First-principles data

CH3 adsorbed on Al-terminated θ-CuAl2(001) by detailed balance with unit sticking on RPBE//rev-vdW-DF2 (remark: the same calculation in rev-vdW-DF2 missed its lab check on binding energies) -> log10 of the desorption rate constant in s⁻¹ (200 °C) -4.1, log10 of the desorption rate constant in s⁻¹ (300 °C) -0.8, log10 of the desorption rate constant in s⁻¹ (400 °C) 1.6
SiCl4 adsorbed on the clean adatom–rest-atom reconstructed Si(111)-(2×2) surface, coverage 0.65 per nm², reacted: split into SiCl3 (on Si) and Cl (on Si), 1 Si-Cl bond opened by HSE06-D3//r2SCAN+rVV10 (remark: the same calculation in r2SCAN+rVV10 missed its lab check; other products may be lower) -> reactive adsorption energy from the gas (negative if exothermic) -2.72 eV
vapor-phase abstraction reaction of IrCl3 with hydrogen atoms producing IrCl2 and HCl by transition-state theory with Eckart tunneling on r2SCAN-D4//ωB97X-D3(BJ) (remark: not checked against measurements; in ωB97M-V at 300 °C it's limited by collisions, so only an upper bound; overstated, as the saddle lies below the reactants; strong spin-orbit coupling is left out) -> log10 of the rate constant in cm³ molecule⁻¹ s⁻¹ (100 °C, high-pressure limit) -8.7, log10 of the rate constant in cm³ molecule⁻¹ s⁻¹ (200 °C, high-pressure limit) -8.6, log10 of the rate constant in cm³ molecule⁻¹ s⁻¹ (300 °C, high-pressure limit) -8.6, log10 of the rate constant in cm³ molecule⁻¹ s⁻¹ (400 °C, high-pressure limit) -8.5
the gas-phase reaction PH2Ph → PH2 + Ph by a collision-limit estimate on ωB97M(2)//PBE0-D3(BJ) (remark: not checked against measurements; a structure keeps a stray imaginary mode) -> log10 of an upper bound on the high-pressure rate constant in s⁻¹ (200 °C) -20.8, log10 of an upper bound on the high-pressure rate constant in s⁻¹ (300 °C) -14.0, log10 of an upper bound on the high-pressure rate constant in s⁻¹ (400 °C) -9.2
non-crystalline In-Zn oxide of metal composition In:Zn = 1:3, Zn atom (bonded to 4 O; 2.51 Å from the defect) at interstitial H (charge +1; as a hydroxyl; nearest metals Zn at 2.4 Å, Zn at 2.5 Å, Zn at 2.5 Å, Zn at 2.5 Å and In at 2.6 Å) by r2SCAN (remark: such values missed their lab check; a learned potential made the glass; the sign means little, as η is near 1) -> quadrupole coupling C_Q of ⁶⁷Zn 21.6 MHz, field-gradient asymmetry η 0.95
quartz (SiO2) in P3221, complex of a nitrogen dopant on an oxygen site and a germanium dopant on a silicon site, charge -1, atom: N with 1 Si at 1.63 Å and 1 Ge at 1.72 Å, part of the defect by r2SCAN -> Bader charge of N (ground state) -1.89 e
an α-In2Se3-type monolayer of Ga2S3, in a form with sixfold metals and the middle anion moved along a lattice vector, on the polar form's lattice by PBEsol (remark: not checked against measurements) -> energy relative to the polar form 119.91 meV per 5-atom cell
amorphous InGaZnO4, In atom (neighbours O at 2.15, 2.18, 2.18, 2.26 and 2.30 Å; H at 1.89 Å; nearest metal Ga at 3.02 Å; 1.89 Å from the defect) at interstitial H (charge -1; as H on metal; nearest metals In at 1.9 Å, In at 1.9 Å, Ga at 2.8 Å, Ga at 2.8 Å and Zn at 3.2 Å) by LAK ΔSCF on r2SCAN geometries (remark: not checked against measurements; a learned potential made the glass; usually not the lowest form at this charge; includes a lasting rearrangement of the glass; without the cell's charged background, about 0.2 eV higher per unit of positive charge) -> core-level In 3d binding-energy shift (relative to its element's mean in the defect-free film) 0.09 eV
bare WC(0001), ending in W versus methylated amorphous SiO2 (a model of SiOCH), with 2.8 Si-CH3 and 1.4 OH per nm², initial uptake of bis(ethylcyclopentadienyl)ruthenium with no inhibitor, P_prec = 10 Pa by transition-state theory on optB88-vdW//r2SCAN+rVV10 (no better than guessing on published processes) (remark: r2SCAN+rVV10 missed its lab check on sticking probabilities; first steps on ideal surfaces, not a film's selectivity; one patch of a glass that a learned potential made; the limits are for a further step that takes 1 s or no time; the slab may have a lower form; this approach missed its lab check on selectivity; uptake on SiOCH may be too high; uptake on WC(0001) may be too high) -> lower limit of log10 of the uptake rate on WC(0001) over that on SiOCH (150 °C) 14.4, upper limit of log10 of the uptake rate on WC(0001) over that on SiOCH (150 °C) 18.1
Ca(C6H5O7)(H2O)5⁻ (aq), dodecahedral, singlet, ligand bound by 1 alcohol OH and 2 carboxyl O, protonated at coordinated alcohol O; ligand, in any protonation state: citrate by ωB97M-V/SMD//B3LYP-D4 with no outer waters -> Wiberg bond order from Ca to the ligand's carboxyl O 0.06, Wiberg bond order from Ca to the ligand's alcohol OH 0.05, lowest Wiberg bond order from Ca to water 0.04, highest Wiberg bond order from Ca to water 0.06
SiH4* → SiH3* + H* on Mo(110) already carrying 7.1 × 10¹⁴ F adatoms/cm², simulation cell of 1.12 nm² in the surface plane by optB88-vdW//rev-vdW-DF2 (remark: not checked against measurements; the layer rearranges into a higher form than its reference, and a lower one may exist; an adsorbed state may be short-lived; it may split as it lands) -> reaction energy (each species adsorbed separately) -0.21 eV
N on O's site in amorphous In-Ga-Zn oxide (In:Ga:Zn = 1:3:2), at an O site originally bonded to Ga at 1.87 Å, Ga at 1.87 Å, Ga at 1.88 Å by HSE06 (remark: a learned potential made the glass; not checked against measurements, and a related check on crystals missed; a single hole may be bound too weakly; one site in one model) -> effective correlation energy U 0.76 eV
α-PbO2-type TiO2 with 2 Sr for Ti and 2 O vacancies in 8 formula units, lowest arrangement found, stress-free, space group P1 by r2SCAN+rVV10 (remark: not checked against measurements; the α-PbO2-type cell is probably only metastable; the α-PbO2-type cell is partly reconstructed; the α-PbO2-type cell's phonons weren't tested) -> mean bond length of Ti 1.882 Å, effective coordination number of Ti 4.6, mean bond length of Sr 2.525 Å, effective coordination number of Sr 6.7
H_i point defect near the interface of a-HfO2 on a-Al2O3, on the a-HfO2 side, 2.3 Å from interface 2, bonds: 1 O at charge +1, 2 Hf at charge -1 by TASK (remark: one site in one model; a metastable level in HSE06; the H stays a proton, with its electrons on the stack's own atoms; the same calculation in HSE06 missed its lab check) -> transition level above valence band of amorphous HfO2 (+1/0) 4.57 eV
hexagonal La2O3 in P-3m1, vacancy of O, charge -2, spin 1, on the O site with 4 La at a mean 2.39 Å, about C3v symmetry, nucleus: O with 4 La at 2.35 to 2.48 Å, 7.78 Å from the atom with the most spin by PBEsol on HSE06 geometries -> isotropic ¹⁷O hyperfine coupling a 2.05 MHz, axial ¹⁷O hyperfine coupling b (A∥ = a + 2b) 0.12 MHz, quadrupole coupling eQVzz/h of ¹⁷O -0.61 MHz, net spin on the atom (in its Voronoi cell) -0.001 electrons
substitutional N at one Se site next to a vacant Se site in the same Se plane of freestanding single-layer 2H-WSe2 by HSE06 (remark: such sites, shapes and spins missed their lab check) -> net spin moment (charge -1) 0.0 μB, distance from the N atom to its nearest neighbour, W (charge -1) 1.97 Å, Bader charge of the N atom (charge -1) -1.34 e